Calculated properties

We ran PBEsol on tetragonal TaNbGe (I4mm) (lattice fixed to that of TaNbSn) and found that its in-plane ρλ product is 17.86 10⁻¹⁶ Ω m² and its ρλ figure of merit for c-axis transport is 10.96 10⁻¹⁶ Ω m².

When cubic TaCr₂Mn (F4̄3m) (biaxially strained by +2.4% in the (111) plane, cell otherwise fixed) is calculated with PET-OMat-S (machine-learned potential), the strain energy E_s is 19.55 meV per atom and the mean in-plane stress (negative in compression) is 9.412 GPa.

When monoclinic CsCu₂Cl₂I (P2₁/m) is calculated with vdW-DF-cx, the mean atomic volume is 27 Å³/atom.

When Rh2ZnAl (Fm-3m) (+2% uniaxial strain along [001], other dimensions held) is calculated with HSE06, the lowest zone-center optical phonon frequency (negative if imaginary) is 192.2 cm^-1.

We ran vdW-DF on rhombohedral MgSc₂N (R3̄m) and found that its mean atomic volume is 18 Å³/atom.

When monoclinic palladium diphosphide (C2/c) (-0.8% strain applied along the [001] axis) is calculated with HSE06, the calculated E_g (direct) is 1.529 eV, the strain energy E_s is 1.076 meV per atom and the applied uniaxial stress (σ > 0 for tension) is -2.523 GPa.

We ran HSE06 on tetragonal Ga₄AlP₅ (I4̄) and found that its calculated band gap is 2.3 eV.

We ran optB86b-vdW on ZnTiO3 (Cmc21) (+1.5% uniaxial strain along [010]) and found that its mean atomic volume is 11 Å³/atom.

We ran SevenNet-l3i5 (machine-learned potential) on trigonal YGa₄ScN₆ (P3m1) and found that its mean atomic volume is 13 Å³/atom.

We ran SevenNet-0 (machine-learned potential) on tetragonal Rh₃Pt₃Au₂Zn₄ (I4/mmm) (-0.8% strain applied along the [001] axis) and found that its mean atomic volume is 15 Å³/atom.

When trigonal Mg₂BeCd₃Te₆ (P3m1) is calculated with LDA, the effective mass of electrons is 0.10 m₀.

When cubic Cu₃AuI₄ (P4̄3m) is calculated with r2SCAN, the crystal density is 6.439 g/cm3, the average nearest-neighbor distance is 2.638 Å, the a is 6.135 Å, the Cu–neighbour distance averaged over the 4 closest atoms is 2.619 Å and the Au–neighbour distance averaged over the 4 closest atoms is 2.776 Å.